First-principles data

| Compound | Symmetry | Method | Result |
|---|---|---|---|
| LuAl3Se6 | P-31c | r2SCAN | formation energy -1.28 eV per atom |
| NaMgAs | R-3m | rev-vdW-DF2 | density 2.89 g/cm³; energy above competing phases 17 meV/atom |